Calculated properties

r2SCAN+D3(BJ) gives neutral interstitial gallium (Gaᵢ) in ordered GaSe₀.₅S₀.₅ (space group No. 187) (32-atom cell) a maximum atomic displacement in the host lattice of 0.212 Å. PBE gives a neutral vacant cadmium site (Va_{Cd}) in CdCuSb (space group No. 216) (24-atom cell) (remark: doubtful: the k-mesh, or the interpolation on it, may be too coarse) a density of states within about 0.4 eV of the Fermi energy of 0.330 states/eV per atom. PBEsol predicts that a (110)-oriented surface of Mn₂NiZn (space group No. 123) (8.2 Å film) has an E_surf of 1.8 J/m². PBEsol gives gallium incorporated on the aluminum sublattice (Ga_{Al}) (14-fold site) in Ni₃CuAl₄ (space group No. 166) (6.25% Ga) a density of states within about 0.4 eV of the Fermi energy of 0.325 states/eV per atom. PBE gives arsenic incorporated on the sulfur sublattice (As_{S}) in ordered HgS₀.₅Te₀.₅ (space group No. 115) (under -0.5% of biaxial strain in the (001) plane, 1 in 8) a substitution energy E_sub of 0.8 eV. TPSS predicts that phosphorus incorporated on the silicon sublattice (P_{Si}) (site 4 of 4) in ordered Si₀.₅Ge₀.₅ (space group No. 6) (1 in 16) (remark: doubtful: it includes the strain energy of another functional's geometry) has a substitution energy E_sub of 0.4 eV. optB88-vdW predicts that LaB₃C₃ (space group No. 160) has a density of states within about 0.4 eV of the Fermi energy of 0.186 states/eV per atom. r2SCAN+rVV10 predicts that a neutral Li interstitial in beta-Sn3N4 (space group P63/m) (28-atom cell) (remark: doubtful) has a net spin magnetisation per cell of 0.174 Bohr magnetons and a max. atomic spin moment m_s of 0.009 Bohr magnetons. LDA gives Fe2PtPd (space group Pmmm) a density of states within about 0.2 eV of the Fermi energy of 0.659 states/eV per atom, an average band velocity magnitude at E_F of 4.346 10⁵ m/s, a spin polarization P close to the Fermi level of -47.17 % and a max. atomic spin moment m_s of 2.883 Bohr magnetons. PBE predicts that a (100) film of CoNi3Si4 (about 8 Å thick (on the ordered crystal's own axes), with Sn for the outermost Si) has a density of states within about 0.2 eV of the Fermi energy of 0.393 states/eV per atom. r2SCAN predicts that MgZn3O4 (space group Pm) has a reciprocal of the direction-averaged inverse hole effective mass of 0.749 m0. PET-OMAD-S (machine-learned potential) gives a neutral vacant platinum site (Va_{Pt}) (next to 4 Ge, 4 Pt and 2 Si) in ordered PtGe₀.₅Si₀.₅ (space group No. 26) (32-atom cell, from the pure elements) an E_f of 1.5 eV.